Computed values

Calculations on a Te atom occupying an O lattice site in wurtzite zinc oxide (M_tot = 0 μ_B at q = +4, M_tot = 1 μ_B at q = +3, metastable state at q = +3) with HISS (remark: the same atoms are lower as another defect; one charge is never the lowest (negative U); an unsure charge correction; this method missed its lab check) yield a transition level above valence band (+4/+3) of 0.95 eV and a transition level below conduction band (+4/+3) of 2.51 eV.